| compound | space group | case | theory | remark | result |
|---|---|---|---|---|---|
| cubic AlSb (aluminum antimonide) | F-43m | Al PKA, single 18.8 eV recoil along [-1 -0.72 0.65] in a 144-atom cell at 0 K, 4-fold Sb coordination, launched 11° from the vector to a bonded neighbour, initial line of flight passing 0.5 Å from the Sb atom 2.6 Å ahead | PBEsol on r²SCAN geometries | not checked against measurements | potential energy over the perfect crystal's (at the trajectory's highest frame) 14.36 eV |
| cubic TaC (tantalum carbide) | Fm-3m | tensile loading in the [110] direction, uniaxial stress state | r2SCAN | past the first instability in r2SCAN | transverse strain (along [001], at 40% tensile strain) -5.4 %; transverse strain (along [001], at 42.5% tensile strain) -5.5 %; transverse strain (along [001], at 45% tensile strain) -5.7 % |